formula & space group & functional & K–neighbour distance averaged over the 8 closest atoms [Å] \\
\hline
K5RbAu4BrCl & Imm2 & DFT-r2SCAN & 3.409 \\